Calculated properties

Crystal & Case & Functional & Remark & Normal Hall coefficient at 295 K (low field, negative for n-type conduction) [×10⁻¹⁰ m³/C] \\
\hline
ullmannite-type PdSbS & r2SCAN structure & r2SCAN + Boltzmann transport with a constant relaxation time & this method missed its lab check on Hall coefficients for a constant mean free path; the mean Hall coefficient's sign depends on the scattering that is assumed & -10.7 \\